First-principles data

Compound & Case & Theory & Remark & Result \\
\hline
the reaction SiH2N(C(CH3)(NCH3))(CH3)* → SiHN(C(CH3)(NCH3))(CH3)* + H* on Si-terminated NiSi2(111) & - & rev-vdW-DF2 & not checked against measurements & reaction energy (each species adsorbed separately) -0.04 eV \\
AlH2(CH3)(ads) → AlH(CH3)(ads) + H(ads) on NiAl(110) with mixed Al/Ni termination & - & RPBE//rev-vdW-DF2 & this method puts whole depositions too far uphill & reaction energy (each species adsorbed separately) -0.24 eV \\
dissociation of Mo(HCl)N* into MoN* and HCl* on Mo/N-terminated β-Mo2N(001) & - & r2SCAN+rVV10//rev-vdW-DF2 & this method puts whole depositions too far uphill & reaction energy (each species adsorbed separately) 0.34 eV \\
N atom transfer from adsorbed CH3N to the Si-terminated C54-TiSi2(111) surface, leaving CH3* & - & RPBE//rev-vdW-DF2 & not checked against measurements & reaction energy (each species adsorbed separately) -0.34 eV \\
hydrogen transfer from CH3* to the Sc/Si-terminated ScSi(010) surface (c < a < b axis convention) to give CH2* and H* & - & rev-vdW-DF2 & not checked against measurements; the program warned about an electronic state & reaction energy (each species adsorbed separately) 0.62 eV \\
Si(100)-(2×1):H with one H on each dimer atom & etch step (*Ge)2(*GeH)SiH + F2(g) → (*Ge)(*GeH)SiHF + *GeF (F2 breaking the Si-Ge back bond; Ge in place of three of the site's Si neighbours), A = 1.18 nm² per surface cell & rev-vdW-DF2//r2SCAN+rVV10 & not checked against measurements & reaction energy (from the separated reactants to the product) -5.98 eV \\
(0001)-oriented β-Si3N4 covered by OH and NH species at respective areal densities of 6.0 and 6.0 per nm² & etch step (*N)2SiF2 + HF(g) + NH3(g) → (*N)SiF3 + *NH + NH3(g) (HF breaking the Si-N back bond, with NH3 as the proton's relay; once the site has reacted with 1 HF; the site also has a dative bond to *NH2), 1.50 nm² slab model & rev-vdW-DF2//r2SCAN+rVV10 & not checked against measurements; other bonds change too; the surface is metastable, as it has a lower form & reaction energy (from the separated reactants to the separated products, at the best site found) -1.61 eV \\
the reaction OH* → H* + O* on Rh(111) precovered with 11.9 O per nm² & 1.01 nm² cell & rev-vdW-DF2 & not checked against measurements & reaction energy (each species adsorbed separately) 0.61 eV \\
clean a-HfO2 & etch step *OH + *OH → *O + H2O(g) (H2O forming from OH and a neighbouring OH; once the site has reacted with 2 HBr), A = 1.19 nm² per surface cell & ωB97M-V//r2SCAN+rVV10 & not checked against measurements; one patch of a glass that a learned potential made; the initial surface may have a lower form & reaction energy (to the separated products) 1.78 eV; reaction energy (to the adsorbed products, before desorption) 0.63 eV \\
Ta(CH3O)(NH3)* dissociation into Ta(CH3O)* + NH3* on the nitrogen-terminated (10-11) surface of ε-TaN & - & RPBE//rev-vdW-DF2 & this method puts whole depositions too far uphill & reaction energy (each species adsorbed separately) -0.50 eV \\
bare Ru(0001) & reaction Hf(OtBu)4 → Hf(OtBu)3* + OtBu* (Hf(OtBu)4 = tetrakis(tert-butoxo)hafnium) at a full inhibitor layer of pyridine (bound by pyridine → pyridine*; 2.5 per nm²), less one molecule per cell,, 1.57 nm² cell & optB88-vdW//r2SCAN+rVV10 & not checked against measurements & reaction energy (from the separated reactants to the adsorbed products) -1.10 eV \\
elementary step CH3C(N)N* + * → CH3CN* + N* on Co(0001) & - & RPBE//rev-vdW-DF2 & not checked against measurements & reaction energy (each species adsorbed separately) -0.22 eV \\